Computed values

mBEEF predicts that Mn2CSb in P6_3/mmc, No. 194 has a formation energy from the elements of 0.1 eV atom⁻¹.

GGA-PBEsol gives SrMgAsCl in R3m, No. 160 a formation energy from the elements of -1.4 eV atom⁻¹.

SOGGA11 predicts that Mo4ZnGaC2 in P-6m2, No. 187 has a formation energy from the elements of -0.2 eV atom⁻¹.

SCAN predicts that LiZn2AlSe4 in I-42m, No. 121 (remark: doubtful: it includes the strain energy of another functional's geometry) has a formation energy from the elements of -1.0 eV atom⁻¹.

r²SCAN gives LaPt3Al2 in P6/mmm, No. 191 a formation energy from the elements of -1.2 eV atom⁻¹.

vdW-DF-C09 gives CaLaIr in P3m1, No. 156 a formation energy from the elements of -0.3 eV atom⁻¹.

GGA-PBEsol gives SrAuSb in P-6m2, No. 187 a formation energy from the elements of -0.9 eV atom⁻¹.

GGA-PBEsol gives SrZnNBr in R-3m, No. 166 a formation energy from the elements of -0.8 eV atom⁻¹.

MACE-MPA-0 (machine-learned potential) predicts that Ti5Co in Cmmm, No. 65 has a formation energy from the elements of -0.1 eV atom⁻¹.

N12 predicts that Ga4NP2Bi in Pmm2 has a formation energy from the elements of -0.1 eV atom⁻¹.

mBEEF gives zinc metasilicate in R3c, No. 161 a formation energy from the elements of -2.2 eV atom⁻¹. Experimentally, ZnSiO3 (phase not stated) has a formation enthalpy of -294.6 kcal/mol (298 K).

HSE gives SrAgLiSi2 in I-4m2, No. 119 a formation energy from the elements of -0.3 eV atom⁻¹.

SOGGA predicts that RhNiP in F-43m, No. 216 has a formation energy from the elements of -0.7 eV atom⁻¹.

MS0 gives ordered LiTa0.5Nb0.5O3 in Imm2, No. 44 (remark: doubtful: it includes the strain energy of another functional's geometry) a formation energy from the elements of -2.7 eV atom⁻¹.

DFT-LDA gives Ca4GeSe5 in I4, No. 79 a formation energy from the elements of -1.7 eV atom⁻¹.

WC predicts that Sc3RuPt2 in P4/mmm has a formation energy from the elements of -1.1 eV atom⁻¹.

PET-OMat-S (machine-learned potential) predicts that ordered Mg0.5Cd0.5Se in P-4m2, No. 115 has a formation energy from the elements of -0.9 eV atom⁻¹.

PET-MAD-S 1.6 (machine-learned potential) predicts that Ca2Zn2Al in Immm has a formation energy from the elements of -0.3 eV atom⁻¹.

r2SCAN+SOC predicts that ordered LiBa0.5Ca0.5Sb in P-3m1, No. 164 has a formation energy from the elements of -1.1 eV atom⁻¹.

r²SCAN gives Y2ZnSi in Amm2, No. 38 a formation energy from the elements of -0.7 eV atom⁻¹.

optB88-vdW predicts that PNO2Br6 in C2/m, No. 12 has a formation energy from the elements of -0.5 eV atom⁻¹.

r²SCAN predicts that MgPdZn in Amm2, No. 38 has a formation energy from the elements of -0.5 eV atom⁻¹.

r²SCAN gives TaV3Zn2C2 in P3m1, No. 156 a formation energy from the elements of -0.4 eV atom⁻¹.

GGA-PBEsol predicts that ZrSn3S6Se2 in R-3m, No. 166 has a formation energy from the elements of -0.7 eV atom⁻¹.

SCAN gives BaCa2As2 in P-3m1, No. 164 (remark: doubtful: it includes the strain energy of another functional's geometry) a formation energy from the elements of -1.4 eV atom⁻¹.

GGA-PBEsol predicts that Au2AgAl in P4/mmm, No. 123 has a formation energy from the elements of -0.3 eV atom⁻¹.

GGA-PBEsol predicts that RhNi2Al3 in P4/mmm, No. 123 has a formation energy from the elements of -0.8 eV atom⁻¹.

GGA-PBEsol predicts that RbNbS3 in Amm2, No. 38 has a formation energy from the elements of -1.0 eV atom⁻¹.

GGA-PBEsol predicts that TiCoNiAl in Pmmm, No. 47 has a formation energy from the elements of -0.5 eV atom⁻¹.

r2SCAN+D3(BJ) predicts that NaNbOCl4 in C2 has a formation energy from the elements of -2.0 eV atom⁻¹.

r2SCAN+rVV10 predicts that TaSi2CGe2 in Imm2 (remark: doubtful: it includes the strain energy of another functional's geometry) has a formation energy from the elements of 0.3 eV atom⁻¹.

HSE predicts that BaCoCuP2 in I-4m2, No. 119 has a formation energy from the elements of -0.5 eV atom⁻¹.